{"compound": "Ba2HfZrF12", "space_group": "C222", "system": "+1% biaxial strain in the (100) plane", "method": "HSE", "first-shell Zr bond distance (max.) [Å]": 2.230, "strain perpendicular to the (100) plane [%]": -0.434}